Simulation summary

Compound; Symmetry; Case; Functional; Remark; Strain energy Es [meV per atom]
RuCo2NiSi8; Cm; +4.5% shear strain between [001] and [010]; DFT (r2SCAN); doubtful; 5.498